Computed values

[PBEsol (partly with r2SCAN force constants) + T-matrix and Boltzmann transport] alpha-gallium oxide, arsenic substitutional on oxygen (As_{O}), charge -1, no free-carrier scattering, 1e20 defects/cm³, averaged over directions (remark: the same calculation in r2SCAN missed its lab check on dopants that give free carriers; the defect's scattering is probably a little low): κL (300 K, boundary MFP 20 nm) = 4.67 W m⁻¹ K⁻¹, κL (300 K, boundary MFP 100 nm) = 6.42 W m⁻¹ K⁻¹, κL (300 K, boundary MFP 1000 nm) = 8.82 W m⁻¹ K⁻¹
[B2GP-PLYP-D3(BJ)//ωB97X-D3(BJ)] the gas-phase dissociative ionization e⁻ + AsH2(OtBu) → AsH2⁺ + OtBu + 2 e⁻ (remark: not checked against measurements): thermodynamic threshold energy at 0 K = 12.20 eV
[ωB97M-V/SMD//B3LYP-D4 with 12 explicit outer waters] [Ni(NH₃)₃(H₂O)₃]²⁺(aq), octahedral, triplet: net IAO charge on the outer-sphere waters = 0.25 e
[PBEsol at r2SCAN's lattice] monoclinic hafnium oxide, tin substitutional on hafnium next to a silicon substitutional on hafnium (Sn_{Hf}–Si_{Hf}), charge 0, C1 symmetry, local vibrational mode: the 3rd highest of 3 (remark: its lab check passed, but had no case like this; may lie within the host's longitudinal optical band): ω_harm = 807 1/cm
[ωB97M-V//ωB97X-D3(BJ)] gaseous Ru(CO)2(PH3), name: dicarbonyl(phosphine)ruthenium (remark: not checked against measurements; unsure, as CCSD(T) disagrees): adiabatic ionisation potential (AIP) = 6.57 eV
[RPBE//rev-vdW-DF2] surface reaction CH₃CCH_ads → CH₃CC_ads + H_ads on single-crystal Ru(101̄5) (remark: not checked against measurements): reaction energy with each species adsorbed separately = -0.57 eV
[r2SCAN + a Boltzmann size-effect model] MgNiGe (magnesium nickel germanide) in Pnma, (111) top surface, current along [1-10], single crystal with fully diffuse surfaces (remark: not checked against measurements; its bulk resistivity comes from a calculation that missed its lab check): 295 K resistivity of a square nanowire, 5 nm × 5 nm cross-section = 61.2 uOhm cm, 295 K resistivity of a square nanowire, 10 nm × 10 nm cross-section = 44.4 uOhm cm, 295 K resistivity of a square nanowire, 20 nm × 20 nm cross-section = 35.2 uOhm cm
[RPBE ΔSCF on r2SCAN+rVV10 geometries] bare NiAl (110) substrate, Ni atom (bonded to 4 C, and to 2 Ni and 2 Al of the surface) of intact adsorbed Ni(CO)4, coverage 1.08 per nm² (remark: not checked against measurements; partly dissociated, with a bond stretched by over 18%; at best metastable, as a reacted form is lower; less sure for a transition metal in a compound): Ni 2p3/2 CLS relative to Ni coordinated to 4 C in an isolated Ni(CO)₄ molecule, with the pre-adsorption surface work function added = -2.88 eV